Computed values

With PBE, we obtain for Sn4Ge2HfSiO16 (space group Fmmm) (+2.4% shear strain between [001] and [010]) a directionally averaged hole effective mass (harmonic mean) of 1.984 m0, an energy relative to the unstrained structure of 0.975 meV per atom and a τ_shear of 1.153 GPa.
Calculations on BaPbSn2O6 (space group P4/mmm) with PBE (remark: doubtful) yield a directionally averaged hole effective mass (harmonic mean) of 1.528 m0.
With PBE+D3, we obtain for ordered Cd0.2Zn0.8Se (space group I-4m2) (-3% biaxial strain in the (100) plane) a directionally averaged hole effective mass (harmonic mean) of 0.234 m0, an energy relative to the unstrained structure of 14.70 meV per atom and a ⟨σ∥⟩ (tension positive) of -3.262 GPa.
Calculations on ferroelectric LiTaO3 (space group R3c) (-2.4% biaxial strain in the (0001) plane) with GLLB-SC yield a directionally averaged hole effective mass (harmonic mean) of 1.929 m0.